{"compound": "amorphous In-Ga-Zn oxide (In:Ga:Zn = 1:4:1)", "system": "O atom (bonded to 1 In and 2 Ga; 1.81 Å from the defect) at an O vacancy (charge 0; the missing O was bonded to 3 Ga; nearest metals Ga at 2.2 Å, Ga at 2.3 Å, Ga at 2.3 Å, Zn at 2.8 Å and Ga at 3.1 Å)", "method": "r²SCAN", "remark": "such values missed their lab check; a learned potential made the glass; includes a lasting rearrangement of the glass; the sign means little, as η is near 1", "C_Q (e²qQ/h) of ¹⁷O [MHz]": -4.46, "EFG asymmetry parameter η": 0.98}
{"compound": "a-In-Zn-O (cation ratio In:Zn = 5:1)", "system": "O atom (bonded to 4 In; 2.46 Å from the defect) at an O vacancy holding one H (charge +1; as H on metal; the missing O was bonded to 4 In; nearest metals In at 2.0 Å, In at 2.4 Å, In at 2.4 Å, In at 2.9 Å and In at 3.4 Å)", "method": "r²SCAN", "remark": "such values missed their lab check; a learned potential made the glass; the sign means little, as η is near 1", "C_Q (e²qQ/h) of ¹⁷O [MHz]": -1.80, "EFG asymmetry parameter η": 0.98}
{"compound": "a-Ga-Zn-O (cation ratio Ga:Zn = 2:1)", "system": "O atom (bonded to 3 Ga; 3.11 Å from the defect) at an O vacancy (charge +2; the missing O was bonded to 2 Ga and 1 Zn; nearest metals Zn at 2.4 Å, Ga at 2.5 Å, Ga at 2.8 Å, Ga at 2.9 Å and Zn at 3.3 Å)", "method": "HSE06 on r²SCAN geometries", "remark": "such values missed their lab check; a learned potential made the glass; the sign means little, as η is near 1", "C_Q (e²qQ/h) of ¹⁷O [MHz]": 4.29}
{"compound": "amorphous In-Ga-Zn-O (In:Ga:Zn = 1:1:2)", "system": "O atom (bonded to 1 Ga and 2 Zn; 3.30 Å from the defect) at interstitial H (charge -1; as H on metal; nearest metals Ga at 1.7 Å, Zn at 2.2 Å, In at 2.2 Å, Zn at 2.8 Å and In at 3.1 Å)", "method": "r²SCAN", "remark": "such values missed their lab check; a learned potential made the glass; usually not the lowest form at this charge", "C_Q (e²qQ/h) of ¹⁷O [MHz]": 4.37, "EFG asymmetry parameter η": 0.44}
{"compound": "amorphous In-Ga-Zn-O (In:Ga:Zn = 2:3:1)", "system": "O atom (bonded to 2 In and 1 Ga; 2.46 Å from the defect) at interstitial H (charge +1; as a hydroxyl; nearest metals Ga at 2.4 Å, Ga at 2.5 Å, Ga at 3.2 Å, Ga at 3.2 Å and In at 3.5 Å)", "method": "HSE06 on r²SCAN geometries", "remark": "such values missed their lab check; a learned potential made the glass; includes a lasting rearrangement of the glass", "C_Q (e²qQ/h) of ¹⁷O [MHz]": 4.55}
{"compound": "amorphous Ga-Zn oxide (Ga:Zn = 5:1)", "system": "O atom (bonded to 3 Ga at 1.79 to 1.99 Å), defect-free, quenched sample 7", "method": "r²SCAN", "remark": "such values missed their lab check; a learned potential made the glass", "C_Q (e²qQ/h) of ¹⁷O [MHz]": 5.10, "EFG asymmetry parameter η": 0.60}
{"compound": "a-In-Ga-O (cation ratio In:Ga = 1:2)", "system": "O atom (bonded to 2 In and 1 Ga; 1.82 Å from the defect) at interstitial H (charge -1; as a hydroxyl; nearest metals Ga at 2.4 Å, Ga at 2.4 Å, Ga at 2.5 Å, In at 2.6 Å and Ga at 3.1 Å)", "method": "r²SCAN", "remark": "such values missed their lab check; a learned potential made the glass; metals trap two of the electrons, and in HSE06 such forms are almost never as stable as charge +1; includes a lasting rearrangement of the glass", "C_Q (e²qQ/h) of ¹⁷O [MHz]": 4.24, "EFG asymmetry parameter η": 0.56}
{"compound": "amorphous Ga-Zn oxide (Ga:Zn = 1:5)", "system": "O atom (bonded to 4 Zn; 1.88 Å from the defect) at an O vacancy (charge +2; the missing O was bonded to 4 Zn; nearest metals Zn at 1.6 Å, Zn at 1.9 Å, Zn at 2.2 Å, Zn at 2.5 Å and Zn at 3.1 Å)", "method": "LAK on r²SCAN geometries", "remark": "such values missed their lab check; a learned potential made the glass; includes a lasting rearrangement of the glass", "C_Q (e²qQ/h) of ¹⁷O [MHz]": 3.05}